DFT results

With r²SCAN on HSE06 geometries, we obtain for the Mg–Cu complex (Mg(Si)–Cu(i)) in quartz (silica) (P3_221) (charge state +2, total spin 3/2, approximate point group C1) a sum of Cu atomic spin populations of 0.69 electrons, a sum of Mg atomic spin populations of 0.00 electrons, a sum of O atomic spin populations of 2.34 electrons and a sum of Si atomic spin populations of -0.03 electrons.
Calculations on a regular O atom (as a self-trapping site) near the interface of amorphous Al2O3 on amorphous InGaZn4O7 (3.0 Å into the amorphous Al2O3 from interface 1, at a site bonded to 2 Al, Fermi level at the VBM of amorphous InGaZn4O7) with HISS (remark: one site in one model; not checked against measurements) yield a formation energy from the neutral site as built, charge +1 of -0.45 eV and a formation energy from the neutral site as built, charge 0 of 0.00 eV.
With r²SCAN+rVV10, we obtain for the band of the antisymmetric N-H stretch of weakly hydrogen-bonded NH2 bonded to Hf and Si (the lower in wavenumber of 2 such; one mode per cell) at the reacting site after the step N-H* + N-Hf(NH2)3* → (N)2Hf(NH2)2* + NH3 (earlier: HfCl4 binds at N-H and loses Cl as HCl, then NH3 replaces the grafted group's Cl with NH2, releasing HCl (three times)) on β-Si3N4(0001) (NH2: 6.0 nm⁻², NH: 6.0 nm⁻²) (A_cell = 1.5 nm²) (remark: not checked against measurements; the product may have lower forms) an IIR per cell (E ⊥ surface) of 6.4 km/mol.
With r²SCAN-D4//ωB97X-D3(BJ), we obtain for the gas-phase dissociation V(NtBu)Br3 → V(NtBu)Br2 + Br (remark: not checked against measurements; the double hybrid and the other functionals disagree) a BDE(0 K) of 3.22 eV.
Calculations on interstitial Ni in amorphous La2Hf2O7 (net charge +1, Fermi energy at midgap, cell average over ground-state sites) with HSE06 on r²SCAN geometries (remark: not checked against measurements; a learned potential made the glass) yield an E_sol (ref. free Ni atom) of -3.04 eV.
With r²SCAN ΔSCF on r²SCAN+rVV10 geometries, we obtain for a Cl atom (bonded to C of the surface) of reacted BCl3 (split into BCl2 (on C) and Cl (on C)) on clean, symmetrically dimerized (2×1) diamond(100) surface (adsorbate coverage of 0.99 per nm²) (remark: not checked against measurements; other products may be lower) a Cl 2p3/2 binding energy minus that of Cl bonded to B in gaseous BCl3 of -1.74 eV, an initial-state contribution to the chlorine 2p3/2 chemical shift from chlorine bonded to boron in BCl3 vapour of 0.19 eV and a final-state term of ΔBE(Cl 2p3/2) vs. gas-phase BCl3 (reference Cl bonded to B) of -1.93 eV.
Calculations on the reaction AlMe3 → AlMe2* + Me* (dissociative adsorption) on bare GaN(10-10) (lateral cell size 0.99 nm²) with HSE06-D3(BJ)//r²SCAN+rVV10 (remark: not checked against measurements) yield an E(pre-reaction complex) − E(surface) − E(gas-phase reactant) of -2.29 eV, a reaction energy ΔEr with respect to the isolated reactants of -3.06 eV and an energy of reaction from the separated reactants to the product, minimized over the sites tried of -3.31 eV.
With r²SCAN-D4//ωB97X-D3(BJ), we obtain for the gas-phase dissociative electron attachment e⁻ + SbCl2(OSiMe3) → SbCl2⁻ + OSiMe3 (remark: not checked against measurements; a ground state's spin is unsure) a thermochemical threshold at 0 K of 1.95 eV.